Calculated properties

formula & system & method & remark & barrier to hop into a neighbouring Nb vacancy [eV] \\
\hline
substitutional Bi on the Nb site in amorphous NbN & averaged over the different sites & PBEsol on r2SCAN geometries & not checked against measurements; a learned potential made the glass; sites were chosen for an easy hop of the host's atom & 0.73 \\